Calculations on monoclinic CBr4 in C2/c, no. 15 (at 6 GPa) with vdW-DF2 yield an electron effective mass of 1.64 m_0. Calculations on Ca2SnI6 in R-3m with r²SCAN yield an electron effective mass of 0.41 m_0. With PBEsol, we obtain for triclinic Sr10N4SeS3 in P1, no. 1 an electron effective mass of 0.27 m_0. Calculations on hexagonal BaLiBi in P63/mmc, no. 194 with r²SCAN yield an electron effective mass of 0.36 m_0. Calculations on cubic CSe2 in Pa-3, no. 205 with MGGAC yield an electron effective mass of 1.91 m_0. With r2SCAN+D3(BJ), we obtain for triclinic C56H62Sn2 in P-1, no. 2 an electron effective mass of 1.38 m_0. With HSE06, we obtain for BaMgAg2As2O8 in P-3 (on the lattice of BaMgAg2V2O8) an electron effective mass of 0.36 m_0. Calculations on orthorhombic CTe2 in Pbcn, no. 60 (at 0.5 GPa) with r2SCAN+D3(BJ) (remark: doubtful) yield an electron effective mass of 0.60 m_0. Calculations on triclinic C8H9ClN2O3 in P-1, no. 2 with r2SCAN+D3(BJ) (remark: doubtful) yield an electron effective mass of 5.10 m_0. With TPSS, we obtain for Zn2SiO4 phase II (-2% axial strain in the [001] direction) an electron effective mass of 0.33 m_0. With r2SCAN+rVV10, we obtain for monoclinic Mo4SSe3Te4 in Cm, no. 8 (sheared by +2.4% between the [010] and [100] axes) an electron effective mass of 0.63 m_0. Calculations on monoclinic NaSr2Fe2N3 in C2/c, no. 15 (-4.5% strain along the [100] axis, no transverse cell relaxation) with PBEsol (remark: doubtful: the gap is so narrow that the bands may be inverted) yield an electron effective mass of 2.49 m_0. Calculations on rhombohedral COS in R3m, no. 160 (at 3 GPa) with optB88-vdW yield an electron effective mass of 1.52 m_0. With r2SCAN+D4, we obtain for C6H8O4 in P1 (at 4 GPa) (remark: doubtful) an electron effective mass of 2.37 m_0. Calculations on triclinic C22H32Se4 in P-1, no. 2 with r2SCAN+D3(BJ)-ATM (remark: doubtful) yield an electron effective mass of 6.66 m_0. With BEEF-vdW, we obtain for orthorhombic Rb2AgAuCl5F in Fmm2, no. 42 an electron effective mass of 0.77 m_0.